DFT results

According to DFT-PBEsol, HfZrC2 (space group P4/mmm, no. 123) has a density of states within about 0.2 eV of the Fermi energy of 0.142 states/eV per atom, a polarization-averaged intraband plasma energy of 3.257 eV, an ωp (basal plane) of 3.256 eV, a Drude plasma frequency for light polarized along c of 3.258 eV, a bulk resistivity × MFP, directional mean of 29.81 10⁻¹⁶ Ω m² and a (ρλ)_ab of 30.08 10⁻¹⁶ Ω m². According to DFT (r2SCAN), FeSe2 (space group Pnnm, no. 58) (on the lattice of FeTe2) has a density of states within about 0.2 eV of the Fermi energy of 0.815 states/eV per atom, a spin polarization P close to the Fermi level of -19.55 % and a max. atomic spin moment ms of 2.889 μB. According to DFT-PBEsol, Y2C (space group R-3m) (at 4.5 GPa) has a density of states within about 0.2 eV of the Fermi energy of 0.921 states/eV per atom, a mean Fermi speed of 2.343 10⁵ m/s, a polarization-averaged intraband plasma energy of 2.810 eV, an ωp (basal plane) of 3.090 eV, a Drude plasma frequency for light polarized along c of 2.143 eV and a bulk resistivity × MFP, directional mean of 16.16 10⁻¹⁶ Ω m². According to PBE+SOC, α-Sn (space group Fd-3m) (+1.5% biaxial strain in the (001) plane) has a density of states within about 0.2 eV of the Fermi energy of 0.077 states/eV per atom.